Crystal; System; Theory; Remark; Thermochemical threshold energy at 0 K [eV]
gas-phase dissociative electron attachment e⁻ + SiPh(OMe) → Si(OMe) + Ph⁻; -; B2GP-PLYP-D3(BJ)//ωB97X-D3(BJ); not checked against measurements; 2.66
gas-phase electron-impact dissociative ionization e + IF7 → IF6⁺ + F + 2e; -; r²SCAN-D4//ωB97X-D3(BJ); not checked against measurements; 12.02
gas-phase electron-impact dissociative ionization e + CHBr2 → CHBr⁺ + Br + 2e; -; CCSD(T)//ωB97X-D3(BJ); not checked against measurements; 11.88
gas-phase ion-pair formation e⁻ + MoCl3(NCMe) → MoCl2(NCMe)⁺ (rearranged) + Cl⁻ + e⁻; NCMe: acetonitrile; B2GP-PLYP-D3(BJ)//ωB97X-D3(BJ); not checked against measurements; 6.98
the gas-phase dissociative electron attachment e⁻ + TaHF → TaH⁻ + F; -; r²SCAN-D4//ωB97X-D3(BJ); "not checked against measurements; a ground state's spin is unsure"; 5.75
the gas-phase dissociative ionization e⁻ + InMe2(PH3) → InMe(PH3)⁺ + CH3 + 2 e⁻; -; r²SCAN-D4//ωB97X-D3(BJ); not checked against measurements; 7.83
gas-phase dissociative electron attachment e⁻ + MoCl4(PMe3) → MoCl3(PMe3) + Cl⁻; -; PBE0-D3(BJ)//ωB97X-D3(BJ); "not checked against measurements; a ground state's spin is unsure"; -0.13
gas-phase DI process e⁻ + Ir(NH2)3 → 2e⁻ + Ir(NH2)2⁺ + NH2; -; ωB97M-V//ωB97X-D3(BJ); "not checked against measurements; a ground state's spin is unsure"; 11.35
the gas-phase dissociative ionization e⁻ + CH2FI → CH2I + F⁺ + 2 e⁻; -; B2GP-PLYP-D3(BJ)//ωB97X-D3(BJ); this method's mean absolute error is over its lab check's limit; 21.89
gas-phase dissociative electron attachment e⁻ + Si(OMe)3(OPh) → Si(OMe)2(OPh) + OCH3⁻; -; PBE0-D3(BJ)//ωB97X-D3(BJ); not checked against measurements; 3.65
the gas-phase dissociative electron attachment e⁻ + In(C5Me5)Me2 → InMe2⁻ + C5Me5; -; PBE0-D3(BJ)//ωB97X-D3(BJ); not checked against measurements; 1.03
gas-phase negative ion formation via e⁻ + MoH2F2 → MoH2F + F⁻; -; B2GP-PLYP-D3(BJ)//ωB97X-D3(BJ); "not checked against measurements; a ground state's spin is unsure"; 2.02
the gas-phase dissociative ionization e⁻ + IrCp(CO)(CNMe) → IrCp(CO) + CNMe⁺ + 2 e⁻; CNMe: methyl isocyanide; ωB97M-V//ωB97X-D3(BJ); "not checked against measurements; a ground state's spin is unsure"; 14.29
gas-phase dissociative electron attachment e⁻ + TeMe(NCO) → Te(NCO)⁻ + CH3; -; ωB97M-V//ωB97X-D3(BJ); not checked against measurements; -0.23
gas-phase dissociative electron attachment e⁻ + MoO2Cl(OtBu) → MoOCl(OtBu) + O⁻; -; PBE0-D3(BJ)//ωB97X-D3(BJ); not checked against measurements; 4.79
reaction TiH3(SH)(g) + e⁻ → TiH3(g) + SH⁺(g) + 2e⁻; -; ωB97M-V//ωB97X-D3(BJ); not checked against measurements; 13.49
the gas-phase ion-pair formation e⁻ + RuCpH → RuCp⁺ + H⁻ + e⁻; -; r²SCAN-D4//ωB97X-D3(BJ); not checked against measurements; 8.30
formation of the N2⁺/Ru(CO)4⁻ ion pair in electron collisions with free Ru(CO)4(N2) molecules; -; PBE0-D3(BJ)//ωB97X-D3(BJ); not checked against measurements; 14.17
the gas-phase dissociative ionization e⁻ + RhMe(CO)4 → RhMe(CO)3 + CO⁺ + 2 e⁻; -; ωB97M-V//ωB97X-D3(BJ); not checked against measurements; 14.66
the gas-phase dissociative ionization e⁻ + Hf(NMe2)4 → Hf(NMe2)3⁺ + NMe2 + 2 e⁻; -; ωB97M-V//ωB97X-D3(BJ); not checked against measurements; 9.38
gas-phase dissociative ionization e⁻ + SiMe3(dmp) → SiMe3 + dmp⁺ (rearranged) + 2 e⁻; dmp: 3-dimethylaminopropyl; B2GP-PLYP-D3(BJ)//ωB97X-D3(BJ); not checked against measurements; 8.66
gas-phase DI process e⁻ + IrCl2(NH2) → 2e⁻ + IrCl2⁺ + NH2; -; CCSD(T)//ωB97X-D3(BJ); not checked against measurements; 12.70
the gas-phase ion-pair formation e⁻ + BrNO → NBr⁺ + O⁻ + e⁻; -; CCSD(T)//ωB97X-D3(BJ); not checked against measurements; 14.38
the gas-phase ion-pair formation e⁻ + BH3(AsH3) → BH2(AsH3)⁺ + H⁻ + e⁻; -; ωB97M-V//ωB97X-D3(BJ); not checked against measurements; 9.78